Simulation summary

With HSE06-D3(BJ)//r2SCAN+rVV10, we obtain for a neutral Mg atom on Ga's site in clean GaN(10-10) surface under −3.0% in-plane strain (1.24 nm² simulation cell) (remark: r2SCAN+rVV10 missed its lab check; its electronic state is in doubt) a segregation energy from the sixth atomic layer to the top atomic layer (negative if favourable) of -1.67 eV, a segregation energy from the sixth atomic layer to the second atomic layer (negative if favourable) of -0.21 eV, a segregation energy from the sixth atomic layer to the third atomic layer (negative if favourable) of -0.36 eV and a segregation energy from the sixth atomic layer to the fourth atomic layer (negative if favourable) of -0.12 eV.

Calculations on a neutral C atom on N's site in clean GaN(10-10) surface under −3.0% in-plane strain (1.24 nm² simulation cell) with r2SCAN+rVV10 (remark: this method missed its lab check) yield a segregation energy from the sixth atomic layer to the top atomic layer (negative if favourable) of -0.62 eV, a segregation energy from the sixth atomic layer to the second atomic layer (negative if favourable) of -0.43 eV, a segregation energy from the sixth atomic layer to the third atomic layer (negative if favourable) of -0.09 eV and a segregation energy from the sixth atomic layer to the fourth atomic layer (negative if favourable) of -0.04 eV.

Calculations on a neutral C atom on Ge's site in H-covered Ge(110) (1.36 nm² cell) with rev-vdW-DF2//r2SCAN+rVV10 (remark: r2SCAN+rVV10 missed its lab check) yield a segregation energy from the sixth atomic layer to the top atomic layer (negative if favourable) of -1.41 eV, a segregation energy from the sixth atomic layer to the second atomic layer (negative if favourable) of -0.36 eV, a segregation energy from the sixth atomic layer to the third atomic layer (negative if favourable) of -0.09 eV and a segregation energy from the sixth atomic layer to the fourth atomic layer (negative if favourable) of -0.04 eV.

With rev-vdW-DF2//r2SCAN+rVV10, we obtain for a neutral Sn atom on Si's site in H-terminated Si(110) (computational cell spanning 1.25 nm^2) (remark: r2SCAN+rVV10 missed its lab check) a segregation energy from the sixth atomic layer to the top atomic layer (negative if favourable) of 0.02 eV, a segregation energy from the sixth atomic layer to the second atomic layer (negative if favourable) of -0.11 eV, a segregation energy from the sixth atomic layer to the third atomic layer (negative if favourable) of -0.02 eV and a segregation energy from the sixth atomic layer to the fourth atomic layer (negative if favourable) of -0.01 eV.

Calculations on a neutral Mg atom on Al's site in clean AlN(10-10) (1.23 nm² cell) with r2SCAN+rVV10 (remark: this method missed its lab check; a carrier lies partly on the slab's underside; may include the trapping of the dopant's carrier) yield a segregation energy from the sixth atomic layer to the top atomic layer (negative if favourable) of -1.77 eV, a segregation energy from the sixth atomic layer to the second atomic layer (negative if favourable) of -0.05 eV, a segregation energy from the sixth atomic layer to the third atomic layer (negative if favourable) of -0.50 eV and a segregation energy from the sixth atomic layer to the fourth atomic layer (negative if favourable) of -0.25 eV.

With RPBE//r2SCAN+rVV10, we obtain for a neutral Ge atom on Al's site in clean AlN(10-10) (1.23 nm² cell) (remark: r2SCAN+rVV10 missed its lab check) a segregation energy from the sixth atomic layer to the top atomic layer (negative if favourable) of -1.88 eV, a segregation energy from the sixth atomic layer to the second atomic layer (negative if favourable) of -0.98 eV, a segregation energy from the sixth atomic layer to the third atomic layer (negative if favourable) of -0.38 eV and a segregation energy from the sixth atomic layer to the fourth atomic layer (negative if favourable) of -0.38 eV.

Calculations on a neutral Sn atom on Ge's site in H-covered Ge(110) (1.36 nm² cell) with ωB97M-V//r2SCAN+rVV10 (remark: r2SCAN+rVV10 missed its lab check) yield a segregation energy from the sixth atomic layer to the top atomic layer (negative if favourable) of 0.05 eV, a segregation energy from the sixth atomic layer to the second atomic layer (negative if favourable) of -0.05 eV, a segregation energy from the sixth atomic layer to the third atomic layer (negative if favourable) of -0.01 eV and a segregation energy from the sixth atomic layer to the fourth atomic layer (negative if favourable) of -0.01 eV.

With HSE06-D3(BJ)//r2SCAN+rVV10, we obtain for a neutral P atom on N's site in clean GaN(10-10) (1.32 nm² cell) (remark: r2SCAN+rVV10 missed its lab check) a segregation energy from the sixth atomic layer to the top atomic layer (negative if favourable) of -2.13 eV, a segregation energy from the sixth atomic layer to the second atomic layer (negative if favourable) of -0.51 eV, a segregation energy from the sixth atomic layer to the third atomic layer (negative if favourable) of -0.29 eV and a segregation energy from the sixth atomic layer to the fourth atomic layer (negative if favourable) of -0.05 eV.

With RPBE//r2SCAN+rVV10, we obtain for a neutral Be atom on Al's site in unpassivated clean AlN(10-10) surface (1.23 nm² simulation cell) (remark: r2SCAN+rVV10 missed its lab check; a carrier lies partly on the slab's underside; may include the trapping of the dopant's carrier) a segregation energy from the sixth atomic layer to the top atomic layer (negative if favourable) of -1.85 eV and a segregation energy from the sixth atomic layer to the third atomic layer (negative if favourable) of -0.40 eV.

Calculations on a neutral As atom on Si's site in H-terminated Si(110) (1.25 nm² simulation cell) with r2SCAN+rVV10 (remark: this method missed its lab check) yield a segregation energy from the sixth atomic layer to the top atomic layer (negative if favourable) of 0.43 eV, a segregation energy from the sixth atomic layer to the second atomic layer (negative if favourable) of 0.11 eV, a segregation energy from the sixth atomic layer to the third atomic layer (negative if favourable) of 0.04 eV, a segregation energy from the sixth atomic layer to the fourth atomic layer (negative if favourable) of 0.00 eV and a segregation energy from the sixth atomic layer to the top atomic layer, with that site's H gone to the gas as ½ H2 (negative if favourable) of -0.95 eV.

Calculations on a neutral B atom on Ge's site in H-terminated Ge(110) (1.36 nm² simulation cell) with HSE06-D3(BJ)//r2SCAN+rVV10 (remark: r2SCAN+rVV10 missed its lab check) yield a segregation energy from the sixth atomic layer to the top atomic layer (negative if favourable) of -0.44 eV, a segregation energy from the sixth atomic layer to the second atomic layer (negative if favourable) of -0.06 eV, a segregation energy from the sixth atomic layer to the third atomic layer (negative if favourable) of 0.00 eV, a segregation energy from the sixth atomic layer to the fourth atomic layer (negative if favourable) of -0.01 eV and a segregation energy from the sixth atomic layer to the top atomic layer, with that site's H gone to the gas as ½ H2 (negative if favourable) of 0.20 eV.

Calculations on a neutral Al atom on Si's site in H-terminated Si(110) (computational cell spanning 1.25 nm^2) with HSE06-D3(BJ)//r2SCAN+rVV10 (remark: r2SCAN+rVV10 missed its lab check; its electronic state is in doubt) yield a segregation energy from the sixth atomic layer to the top atomic layer (negative if favourable) of 0.26 eV, a segregation energy from the sixth atomic layer to the second atomic layer (negative if favourable) of 0.04 eV, a segregation energy from the sixth atomic layer to the third atomic layer (negative if favourable) of 0.01 eV, a segregation energy from the sixth atomic layer to the fourth atomic layer (negative if favourable) of -0.01 eV and a segregation energy from the sixth atomic layer to the top atomic layer, with that site's H gone to the gas as ½ H2 (negative if favourable) of -0.34 eV.

Calculations on a neutral P atom on Si's site in Cl-covered Si(110) (1.25 nm² cell) with RPBE//r2SCAN+rVV10 (remark: r2SCAN+rVV10 missed its lab check; includes the strain of a crowded layer) yield a segregation energy from the sixth atomic layer to the top atomic layer (negative if favourable) of 0.21 eV, a segregation energy from the sixth atomic layer to the second atomic layer (negative if favourable) of -0.04 eV, a segregation energy from the sixth atomic layer to the third atomic layer (negative if favourable) of 0.04 eV, a segregation energy from the sixth atomic layer to the fourth atomic layer (negative if favourable) of 0.01 eV and a segregation energy from the sixth atomic layer to the top atomic layer, with that site's Cl gone to the gas as ½ Cl2 (negative if favourable) of -0.46 eV.